First-principles data

Crystal	Space group	System	Functional	Result
ZrMnGaC	P-6m2	same cell size and shape as TiMnGaC	PBEsol	mean nearest-neighbor separation 2.161 Å; average distance from the Zr site to its 3 nearest neighbors 2.216 Å
Sn3Ga	Pm-3m	on the lattice of Cu3Ga	r2SCAN	mean nearest-neighbor separation 2.580 Å; average distance from the Sn site to its 12 nearest neighbors 2.580 Å
K6AsBi	P-6m2	+1% (10-10) biaxial strain, out-of-plane dimension fixed	HSE06	mean nearest-neighbor separation 3.475 Å; d_min(Bi–first shell) 3.481 Å; longest Bi–X distance (X = first-shell neighbor) 3.996 Å
Co3Ni4	R3	shear strain of +4.5% between the [1-100] and [0001] directions	PBEsol	mean nearest-neighbor separation 2.392 Å; d_min(Ni–first shell) 2.388 Å; longest Ni–X distance (X = first-shell neighbor) 2.499 Å
Ca4ZnS5	R-3m	same cell size and shape as Ca4ZnSe5	r2SCAN	mean nearest-neighbor separation 2.893 Å; average distance from the S site to its 6 nearest neighbors 2.912 Å
Al2B2P3Sb	P3m1	same cell size and shape as Al2B2P3As	r2SCAN	mean nearest-neighbor separation 2.112 Å; average distance from the Sb site to its 4 nearest neighbors 2.501 Å
GaAlNBi	Pmn21	+3.6% (010) biaxial strain, out-of-plane dimension fixed	r2SCAN+D3(BJ)	mean nearest-neighbor separation 2.137 Å; d_min(N–first shell) 1.878 Å; longest N–X distance (X = first-shell neighbor) 2.027 Å
VTaCoSi2	I-4m2	same cell size and shape as ZrTaCoSi2	PBEsol	mean nearest-neighbor separation 2.474 Å; average distance from the V site to its 8 nearest neighbors 2.895 Å
As4S3Te3	Cm	same cell size and shape as Sb4S3Te3	rev-vdW-DF2	mean nearest-neighbor separation 2.553 Å; average distance from the As site to its 6 nearest neighbors 2.891 Å
BaPd2AsSb	I4/mmm	shear strain of +6.75% between the [001] and [110] directions	r2SCAN	mean nearest-neighbor separation 2.772 Å; d_min(Sb–first shell) 2.715 Å; longest Sb–X distance (X = first-shell neighbor) 2.992 Å
Y2ZrC3	P-3m1	same cell size and shape as Y2ZrN3	r2SCAN	mean nearest-neighbor separation 2.358 Å; average distance from the C site to its 6 nearest neighbors 2.390 Å
V5Se4	I4/m	+2.25% (001) biaxial strain, out-of-plane dimension fixed	r2SCAN	mean nearest-neighbor separation 2.535 Å; d_min(V–first shell) 2.517 Å; longest V–X distance (X = first-shell neighbor) 2.692 Å
ZrTiSe6	P-1	same cell size and shape as ZrTiTe6	r2SCAN+D3(BJ)	mean nearest-neighbor separation 2.491 Å; average distance from the Se site to its 4 nearest neighbors 2.846 Å
Co2HfSi2	I4/mmm	under uniaxial strain of +3% in the [110] direction, other dimensions fixed	r2SCAN	mean nearest-neighbor separation 2.363 Å; d_min(Co–first shell) 2.237 Å; longest Co–X distance (X = first-shell neighbor) 2.237 Å
A15 Ti3Ir	-	under uniaxial strain of +2% in the [001] direction, other dimensions fixed	r2SCAN	mean nearest-neighbor separation 2.582 Å; d_min(Ti–first shell) 2.493 Å; longest Ti–X distance (X = first-shell neighbor) 3.102 Å
CoNiPt2	P-6m2	on the lattice of CoNiCu2	PBEsol	mean nearest-neighbor separation 2.463 Å; average distance from the Pt site to its 12 nearest neighbors 2.485 Å
Ba5As2OSe	P4/mmm	same cell size and shape as Ba5Sb2OSe	HSE06	mean nearest-neighbor separation 3.099 Å; average distance from the As site to its 9 nearest neighbors 3.656 Å
Mn2Rh4NiPd	Cmmm	on the lattice of Ti2Rh4NiPd	PBEsol	mean nearest-neighbor separation 2.613 Å; average distance from the Mn site to its 12 nearest neighbors 2.670 Å
In5GaSe8	I-4	same cell size and shape as In5GaS8	r2SCAN	mean nearest-neighbor separation 2.633 Å; mean radius of the first coordination shell around the selenium site 2.706 Å
Pb3Sn2Se5	I4/mmm	+1% (001) biaxial strain, out-of-plane dimension fixed	r2SCAN	mean nearest-neighbor separation 3.026 Å; d_min(Se–first shell) 2.997 Å; longest Se–X distance (X = first-shell neighbor) 3.144 Å
In7GaSb8	P-4m2	+1.6% uniaxial strain along [110], other dimensions held	r2SCAN	mean nearest-neighbor separation 2.826 Å; d_min(Ga–first shell) 2.734 Å; longest Ga–X distance (X = first-shell neighbor) 2.734 Å
CdHg2Zn2S5	R3m	same cell size and shape as CdHg2Zn2Se5	r2SCAN	mean nearest-neighbor separation 2.531 Å; average distance from the S site to its 4 nearest neighbors 2.589 Å
LaPtGa3	I4mm	same cell size and shape as LaNiGa3	r2SCAN	mean nearest-neighbor separation 2.588 Å; average distance from the Pt site to its 5 nearest neighbors 2.455 Å
Ta11Cr	Cmmm	+1.6% biaxial strain in the (100) plane, other dimensions held	r2SCAN	mean nearest-neighbor separation 2.816 Å; d_min(Cr–first shell) 2.784 Å; longest Cr–X distance (X = first-shell neighbor) 2.805 Å